[r2SCAN+rVV10] (100)-oriented Cs3SbS4·H2O surface (P2_1/c), outermost layer S, subsurface Cs: calculated gap at face = 2.44 eV
[r2SCAN+rVV10] sulphotsumoite (Bi3Te2S), (0001) slab, outermost layer S, subsurface Bi: work function = 5.2 eV
[r2SCAN] (011)-oriented SrGe2O5 surface (C2/c), outermost layer O, subsurface O, O and SrO: outer atoms move out from slab middle (O) = -0.12 Å
[r2SCAN+rVV10] Pd3PtTe8 (C2/m): exfoliation energy = 36.2 meV/Å², exfoliation energy = 171 meV/atom, layer ionisation energy = 4.77 eV
[r2SCAN+rVV10] (110)-oriented La4SnBi2 surface (I-42d), outermost layer half a plane of La, subsurface Bi: work function = 2.9 eV
[r2SCAN with HSE06 band edges] Ag10Si4O13 (P-1), Sm replacing Ag, 2i site, fractional coordinates 0.21, 0.17, 0.56, in equilibrium with the competing phases the host would decompose into (remark: further charges may be stable): formation energy with Fermi level at valence band top (charge +2) = -0.35 eV, formation energy with Fermi level at valence band top (charge +1) = 1.07 eV, formation energy with Fermi level at valence band top (charge 0) = 2.65 eV
[r2SCAN with HSE06 band edges] Ga4TiO8 (C2/m), silicon at the gallium position (SiGa), 4i, frac. coords. 0.46 0 0.29, growth conditions minimizing the defect's E_form (remark: further charges may be stable): formation energy with Fermi level in mid gap = -1.14 eV
[HSE06] (001)-oriented Y2Mo3O12 surface (Pba2), outermost layer O, subsurface Mo and 2 O, from the bulk band edges: electron affinity = 4.8 eV
[HSE06] (100)-oriented Ba6TeSe2S3 surface (C2/m), outermost layer Ba, subsurface BaSeS, from the bulk band edges: ionization energy = 4.4 eV
[HSE06] monoclinic ZrO2 (P2_1/c), nitrogen at the oxygen position complexed with aluminum at the zirconium position (NO–AlZr) (remark: Al_Zr–N_O(+4) has rearranged away from the named sites): transition level above valence band (+4/+3) = 1.08 eV, transition level below conduction band (+4/+3) = 4.12 eV
[r2SCAN+U] (001)-oriented Fe(SeO3)F surface (P2_1/c), outermost layer O, subsurface Se: tensile surface stress averaged over directions = -0.3 N/m
[r2SCAN] Ca2YW2O8(AsO4) (I4_1/a), (116) slab, outermost layer O, subsurface O, O and O, from the bulk band edges: electron affinity = 3.6 eV
[r2SCAN+rVV10] (0001)-oriented Cs3Bi2Br9 perovskite surface, outermost layer CsBr3, subsurface Bi: tensile surface stress averaged over directions = 0.1 N/m
[r2SCAN with HSE06 band edges] CuAu-ordered GaAlN2 (P-4m2), nitrogen self-interstitial (N(i)): transition level above valence band (+2/+1) = 0.56 eV, transition level below conduction band (+2/+1) = 3.61 eV, transition level above valence band (+1/0) = 2.06 eV, transition level below conduction band (+1/0) = 2.11 eV, transition level above valence band (0/-1) = 3.15 eV, transition level below conduction band (0/-1) = 1.02 eV
[DD-RSH-CAM] Y3BiO3 (C2/m), oxygen-site vacancy (VO), Wyck. 4i, x/a = 0.34, y/b = 0, z/c = 0.99 (remark: further charges may be stable): transition level above valence band (0/-2) = 0.48 eV, transition level below conduction band (0/-2) = 0.30 eV
[r2SCAN] (010)-oriented V2WO8 surface (Cm), outermost layer V2WO8, subsurface V2WO8: surface energy = 0.8 J/m²
[r2SCAN+rVV10 with HSE06 band edges] ottemannite Sn2S3 (Pnma), chlorine at the sulfur position (ClS), on the 4c site with fractional coordinates (0.28, 0.25, 0.71) (remark: further charges may be stable): zero phonon line (hole capture at charge -1) = 0.93 eV, relaxation energy (hole capture at charge -1) = 0.42 eV, mean phonon energy (hole capture at charge -1) = 24 meV, lower bound on the Huang Rhys factor (hole capture at charge -1) = 17.5, classical barrier to nonradiative capture (hole capture at charge -1) = 0.15 eV, emission peak if radiative (hole capture at charge -1) = 0.51 eV
[r2SCAN with HSE06 band edges] forsterite (Mg2SiO4), lithium at the magnesium position (LiMg), position 4a, x/a = 0, y/b = 0, z/c = 0 (remark: further charges may be stable): unpaired electrons (charge 0) = 1, unpaired electrons (charge -1) = 0.00
[r2SCAN] Mo3Cr2MnB4 (Amm2), (010) surface, ending in half a plane of Cr over Mo: surface energy = 3.6 J/m²
[r2SCAN with HSE06 band edges] SrGa2O4 (P21), interstitial Ga, in the growth that favours it most (remark: further charges may be stable): formation energy with Fermi level in mid gap = -0.08 eV
[r2SCAN+U] 2H-AgCoO2 (P63/mmc), (11-20) surface, ending in AgCoO2 over AgCoO2: surface energy = 1.7 J/m²
[r2SCAN] (112)-oriented Zr3TiO8 surface (I-42m), outermost layer 2 O, subsurface O and, on the other side, outermost layer O, subsurface O and 2 O: mean surface energy = 1.27 J/m², mean tensile surface stress averaged over directions = 4.3 N/m
[RPA+ on HSE06's orbitals] CaO, V(O) migration, 2+ charge state (remark: not checked against measurements): migration barrier (one hop, over the shortest distance, 3.39 Å) = 2.00 eV
[r2SCAN] (10-10)-oriented EuZnGe surface (P6_3/mmc), outermost layer half a plane of Eu, subsurface ZnGe: outer atoms move out from slab middle (Eu) = 0.07 Å
[r2SCAN] (100)-oriented NaZn13-type LaCu13 surface, outermost layer half a plane of La, subsurface 2 Cu: work function = 3.3 eV
[r2SCAN] Si, tellurium at a substitutional site complexed with tin at a substitutional site (TeSi–SnSi): transition level above valence band (+2/+1) = 0.44 eV, transition level above valence band (+1/0) = 0.70 eV
[r2SCAN+rVV10] C (R-3m): exfoliation energy = 22.3 meV/Å², exfoliation energy = 58 meV/atom, layer work function = 4.26 eV, layer thickness between outermost nuclei = 0 Å, layer strain when freed = 0.0 %
[r2SCAN+rVV10] Tl2HgI2F2 (C2/m): layer electron affinity = 3.85 eV, layer thickness between outermost nuclei = 4.05 Å, layer spacing in the crystal = 6.81 Å, shortest contact between layers = 3.86 Å
[HSE06] (001)-oriented SrCu4S3 surface (Cmcm), outermost layer SrS, subsurface Cu, from the bulk band edges: electron affinity = 2.9 eV
[HSE06] (11-20)-oriented Ba3Sr3As2P4 surface (P-62m), outermost layer half a plane of Sr, subsurface 2 Sr, from the bulk band edges: ionization energy = 2.5 eV
[HSE06] (100)-oriented KLiYF5 surface (P2_1/c), outermost layer KF, subsurface F, from the bulk band edges: ionization energy = 9.3 eV
[r2SCAN] (100)-oriented 3C-SiC surface, outermost layer Si, subsurface C and, on the other side, outermost layer C, subsurface Si: mean surface energy = 3.54 J/m², mean tensile surface stress averaged over directions = 1.1 N/m; vs measured: SiC (hexagonal, P63mc): mean surface energy = 3 J/m²